Computed values

spinel ZnIn2O4 [Fd-3m] was studied in PBEsol, where its atomic volume equals 12.7 A^3/atom.

Within r²SCAN, cubic SnBi [Pm-3m, no. 221] (remark: doubtful) is found to have a near-Fermi-level density of states (DOS, window half-width ≈ 0.2 eV) of 0.564 states/eV per atom.